Computed values

CuAg in Pmma by PBEsol+D3 (remark: doubtful: it includes the strain energy of another functional's geometry) -> energy of mixing from Ag and Cu in the P63/mmc structure -13.23 meV/atom